Computed values

Crystal & Symmetry & Case & Functional & Remark & Result \\
\hline
B4P2AsSb & Pmm2 & - & PET-MAD-S 1.6 (machine-learned potential) & without LO-TO splitting & highest phonon wavenumber at q = 0 (without LO–TO splitting) 746 cm⁻¹ \\
SrAg2GeS4 & I222 & - & LDA & without LO-TO splitting & highest phonon wavenumber at q = 0 (without LO–TO splitting) 394 cm⁻¹ \\
Mg2CdSe2Te & Cmc21 & - & PET-OMat-S (machine-learned potential) & - & lowest zone-center optical phonon frequency (negative if imaginary) 38.47 cm⁻¹ \\
In4Ga2P3Sb3 & Pmm2 & - & GGA-PBEsol & - & volume per atom 27.8 Å³/atom \\
Si2Al & P4/mmm & - & SOGGA & - & basal-plane ρλ 5.505 10⁻¹⁶ Ω m²; out-of-plane (c-axis) ρλ product 5.498 10⁻¹⁶ Ω m² \\
indium gallium aluminum selenide In2GaAlSe4 & C2 & (001) biaxial strain, ε = +3% & GGA-PBEsol & - & lowest zone-center optical phonon frequency (negative if imaginary) 25.35 cm⁻¹; orientationally averaged electronic relative permittivity εr,∞ 10.09; polarization-averaged long-wavelength refractive index 3.177 \\
yttrium copper selenide Y3CuSe6 & P-1 & - & BLYP & - & mean density of states in a window of roughly ±0.2 eV centred on EF 0.206 states/eV per atom \\
Ge2Se & Cmcm & P = 2 GPa & HISS & doubtful & theoretical lowest direct bandgap 0.236 eV \\